First-principles data

According to LDA, wurtzite AlN co-doped with Ca (25% of cation sites) and Ti (25% of cation sites) (no applied stress, one SQS realization with cell contents Al$_{24}$Ca$_{12}$Ti$_{12}$N$_{48}$) (remark: not checked against measurements) has a lattice constant a of 3.311 Å and a lattice constant c of 5.042 Å.
At the r²SCAN level, wurtzite AlN co-doped with Zn (16.7% of cation sites) and Si (16.7% of cation sites) ((0001) film, equibiaxial strain 0%, one SQS realization, cell contents Al$_{32}$Zn$_{8}$Si$_{8}$N$_{48}$) (remark: not checked against measurements) shows a lattice constant a of 3.103 Å and a lattice constant c of 5.005 Å.